Simulation summary

Formula; System; Functional; Remark; Back-reaction barrier [eV]
Si(100)-(2×1), with one H on each dimer atom; "etch step H2O2(g) → H2O (near the surface, with no covalent bond to it) + O (on the site's neighbour Si and a further Si), with the surface's Si-Si parted (the first reaction of H2O2 near the Si-Si back bond of (*Si)2(*SiH)SiH; biaxially strained by -2%), 1.14 nm² cell"; HSE06-D3(BJ)//r2SCAN+rVV10; "r2SCAN+rVV10 missed its lab check on barriers; a structure isn't fully relaxed; another bond may react more easily"; 3.05